formula; symmetry; method; rigidity modulus [GPa]; Young modulus [GPa]
Na4Si3B3O12Br; P-43n, #218; r2SCAN+rVV10; 48; 124
CaAuAlF10; P3; r2SCAN+rVV10; 4; 10
Rb3BiO3 (rubidium bismuth oxide); P213, #198; DFT (r2SCAN); 9; 23
Mo5O12; P213; r2SCAN+U; 27; 69
NaY11Zr3TcO24; P1, #1; DFT (r2SCAN); 59; 155
KNaAl2Te2S2; P-1, #2; r2SCAN+rVV10; 11; 28
LiSr2Zn2GaN4; P21/m; DFT (r2SCAN); 80; 194
Al2BN3; Cmc21, #36; DFT (r2SCAN); 167; 411
CuGaGeTe4; I-4, #82; r2SCAN+rVV10; 22; 56
Zr4W3Re5 intermetallic; R-3m, #166; DFT-PBEsol; 66; 182
Sc5GeS4; I4/m, #87; DFT (r2SCAN); 63; 156
YTh2 intermetallic; P6/mmm, #191; DFT (r2SCAN); 28; 72